crystal & space group & method & remark & calculated band gap [eV] & expt. \\
\hline
BaNi$_2$GaGe & Pnma, No. 62 & HSE & - & 0.00 & - \\
LaCu$_2$In & Fm-3m, No. 225 & GGA-PBE & - & 0.00 & - \\
Hf5Sn2Te3Se9 & Pm & r²SCAN & - & 0.72 & - \\
Ti9Os3Rh4 & Pm-3m & r²SCAN & - & 0.00 & - \\
BaCaMgTe$_3$ & Cmcm, No. 63 & HSE & - & 2.24 & - \\
AgZn$_2$InS$_4$ & I-4, No. 82 & r2SCAN+rVV10 & - & 1.43 & Ag0.5In0.5ZnS2 (alloy): optical gap = 1.95 eV (solid solution of ZnS and AgInS2) \\
Cs$_2$Ge$_2$I$_3$Br$_3$ & R3m, No. 160 & HSE & - & 1.35 & - \\
NdTcB2O8 & P1 & r2SCAN+rVV10 & 4f levels left out & 2.82 & - \\